First-principles data

crystal & case & theory & remark & free energy of the pre-reaction complex with respect to the isolated reactants at 25 °C [kJ/mol] & Gibbs free energy change for forming the intermediate adduct from the separated reactants at 25 °C [kJ/mol] & ΔG‡ of TS2 (Ge–H scission with H transfer, 25 °C) measured from the separated reactants [kJ/mol] & relative Gibbs energy of the post-reaction complex (25 °C, separated reactants as zero) [kJ/mol] \\
\hline
aqueous Ge(GeH$_{3}$)(OH)$_{2}$–H + H2O reaction (Ge–H cleavage, germanium cluster model) & associative route in pure H₂O, 3 explicit waters in addition to the reactants & LC-ωPBE-D3(BJ)/SMD//B3LYP-D4 & this method missed its lab check & 12.3 & 104.8 & 151.4 & -0.9 \\